According to GGA-PBEsol, YFeIn (C2/m) has a vL (polycrystal) of 4.491 km s⁻¹, a vt (polycrystal) of 2.474 km s⁻¹ and an elastic Debye temperature θD of 300.6 K.

According to HSE06, InZrN2 (Fd-3m) (remark: doubtful: it includes the strain energy of another functional's geometry) has an energy relative to the P4/mmm ordering of 52.65 meV atom⁻¹.

At the r²SCAN level, CrCaCl6 (R-3, rhombohedral) shows a vt (polycrystal) of 2.230 km s⁻¹ and an elastic Debye temperature θD of 256.7 K.

At the r²SCAN level, pavonite (Bi3AgS5) (under biaxial strain of +3% in the (100) plane) (remark: doubtful) shows a harmonic average of the effective mass of holes over crystal directions of 0.735 m0.